GGA-PBE predicts that the FeSr2H6 (111) surface (Fm-3m, no. 225) (4.3-Å-thick slab) (remark: doubtful) has a surface energy per unit area of 0.5 J m-2.
GGA-PBEsol gives the Zr3HfO8 (010) surface (Immm, no. 71) (6.9-Å-thick slab) (remark: doubtful: it includes the strain energy of another functional's geometry) a surface energy per unit area of 0.8 J m-2.
GGA-PBEsol gives the L10 CuNi (110) surface (3.5-Å-thick slab) a surface energy per unit area of 2.2 J m-2.
GGA-PBEsol gives the matlockite-type PbFBr (100) surface (4.1-Å-thick slab) a surface energy per unit area of 0.2 J m-2.
r²SCAN predicts that the ZnMg2O3 (001) surface (I4/mmm, no. 139) (12.7-Å-thick slab) (remark: doubtful: it includes the strain energy of another functional's geometry) has a surface energy per unit area of 1.1 J m-2.
vdW-DF-cx gives the InScO3 (11-20) surface (R3c, no. 161) (5.4-Å-thick slab) (remark: doubtful: it includes the strain energy of another functional's geometry) a surface energy per unit area of 1.5 J m-2.
PET-OMAD-S+D3(BJ) (machine-learned potential) gives the WZ indium arsenide (11-20) surface (8.7-Å-thick slab) a surface energy per unit area of 0.7 J m-2. Measurements on InAs (F-43m) find a surface energy of 0.43 J/m² (single crystal, (110) face, indentation).
GGA-PBE gives the Nb2Ta2HfC5 (010) surface (Cm, no. 8) (8.9-Å-thick slab) (remark: doubtful: it includes the strain energy of another functional's geometry) a surface energy per unit area of 1.6 J m-2.